With r²SCAN-D4//ωB97X-D3(BJ), we obtain for the gas-phase dissociative ionization e⁻ + Te(OEt)2 → Te(OEt) + OEt⁺ (rearranged) + 2 e⁻ (remark: not checked against measurements) a thermodynamic threshold energy at 0 K of 8.60 eV. Calculations on the reaction Ga(CH3)3(g) → Ga(CH3)2* + CH3* (dissociative adsorption; Ga(CH3)2 goes to the N atom and CH3 to the Ga atom) at two bonded surface atoms (bare Ga and bare N) on clean (10-10) surface of GaN strained in-plane by −3.0% (1.24 nm² supercell) with r²SCAN+rVV10 yield a change in zero-point energy on adsorption, before reaction of 0.05 eV and a ΔZPE of reaction (separated reactants → product) of 0.07 eV. With LAK on r²SCAN geometries, we obtain for an O atom (bonded to 1 In and 2 Ga; 3.98 Å from the defect) at interstitial H (charge -1; as a hydroxyl; nearest metals Zn at 2.1 Å, Ga at 2.3 Å, Ga at 2.5 Å, In at 2.9 Å and In at 3.2 Å) in amorphous InGaZnO4 generated with a cooling rate of 270 K/ps (remark: such values missed their lab check; a learned potential made the glass; metals trap two of the electrons, and in HSE06 such forms are almost never as stable as charge +1; includes a lasting rearrangement of the glass; the sign means little, as η is near 1) a C_Q(¹⁷O) of -3.88 MHz. Calculations on the helium–tantalum neutral-atom pair in isolation (lowest electronic state found, head-on collision, vs. center-of-mass energy) with scalar-relativistic r²SCAN (remark: not checked against measurements) yield a distance of closest approach at 300 eV of 0.4694 Å, a distance of closest approach at 1000 eV of 0.2962 Å and a distance of closest approach at 3000 eV of 0.1823 Å. With PBEsol ΔSCF on r²SCAN+rVV10 geometries, we obtain for a surface Rh atom (bonded to 9 Rh, and to C and Co of the adsorbate; 0.2 Å above the adsorbate-free surface's top heavy atom; one of 2 alike) beside reacted dicobalt hexacarbonyl tert-butylacetylene (split into C10H10Co2O4 (on Rh) and 2 × CO (on Rh)) on bare Rh(111) surface (coverage 1.01 × 10¹⁴ cm⁻²) (remark: its lab check passed, but had no case like this; other products may be lower) a binding energy of the Rh 3d5/2 photoemission line (zero at the Fermi level, calibrated using one measured line) of 306.93 eV and a Rh 3d5/2 chemical shift referenced to the substrate's own Rh 3d5/2 line of -0.29 eV. Calculations on a germanium-on-silicon substitution next to an oxygen self-interstitial (Ge(Si)–O(i)) in alpha-quartz silica (q = -1, S = 1/2, approximately C1 symmetry) with HSE06 hybrid DFT yield a total net spin on germanium atoms of -0.02 electrons, a total net spin on oxygen atoms of 1.03 electrons and a total net spin on silicon atoms of -0.02 electrons. Calculations on the reaction Ru(tmm)(CO)3 → Ru(tmm)(CO)2* + CO* (Ru(tmm)(CO)3 = tricarbonyl(trimethylenemethane)ruthenium) at a full inhibitor layer of ethanol (bound by EtOH → C2H5O* + ½ H2; 5.7 per nm²) on pristine Ru(0001) (surface cell area 1.57 nm²) with rev-vdW-DF2//r²SCAN+rVV10 (remark: not checked against measurements; the inhibitors move aside, over an unknown barrier; the top may be a constrained point on the way into the layer) yield a ΔETS (vs. separated reactants) of 1.98 eV and an inhibitor-induced shift in transition-state energy (inhibited minus uninhibited surface, each at its best site) of 5.31 eV. Calculations on nitrogen in an interstitial position (N(i)) in rhodium silicide (RhSi) (space group Pnma) (N at its preferred site, with 3 Si and 1 Rh in its coordination shell) with r2SCAN meta-GGA (remark: rough, from a coarse k-mesh) yield a relaxation volume of 9.7 Å³. Calculations on V_O–2F complex near the interface of a-HfO2 on a-InGaZn4O7 (depth in a-InGaZn4O7 = 0.9 Å, relative to interface 2) with HSE06 hybrid DFT (remark: one site in one model; a nearby site is lower; a lower state of another sort isn't counted; a lower structure may be missing; not checked against measurements) yield an energy gained by binding 2 separate interstitial F atoms from 6.1 Å into a-InGaZn4O7 (positive if bound), EF at the top of the a-InGaZn4O7 valence band of 4.18 eV and an interstitial-F binding energy (positive if bound) relative to 2 separate F_i 6.1 Å into amorphous InGaZn4O7, Fermi energy at the a-InGaZn4O7 gap center of 4.18 eV. With HISS, we obtain for a bismuth-on-silicon substitution (BiSi) in beta-silicon nitride (N↑ − N↓ equivalent to 1 μB at q = 0 and 0 μB at q = -1, higher-lying local minimum at q = 0) (remark: it has rearranged away from the named sites; one charge is never the lowest (negative U); such values missed their lab check) a photon energy of vertical emission on electron capture at charge 0, if radiative of 3.30 eV, a vertical photoionisation energy for electron release from charge state -1 of 5.33 eV, a classical (Franck-Condon) emission energy for radiative hole capture at charge -1 of 1.29 eV and a vertical excitation energy from the VBM to the defect level, initial charge state 0 of 3.33 eV. Calculations on polar orthorhombic (Pca21) Hf0.5Zr0.5O2 with Ga on 6.25% of the cation sites and compensating vacancies on 1.56% of the O sites (stress-free, one quasi-random Hf15Zr15Ga2O63 cell) with HSE06 hybrid DFT (remark: not checked against measurements) yield a mean electronic dielectric constant of 4.49. With r²SCAN+rVV10, we obtain for an M-phase (P21/c) Hf0.5Zr0.5O2 (100) film with 4 layers of metal ions and vacuum on both sides (alternating Hf/Zr atomic layers, clean surfaces) (remark: not checked against measurements) a surface stress f along the 5.21 Å cell axis (f > 0 for tension) of 0.67 N/m, a surface stress τ transverse to the 5.21 Å unit-cell edge (τ > 0 tensile) of -0.59 N/m and a magnitude of the shear component of the surface stress along the 5.21 Å axis of 0.00 N/m.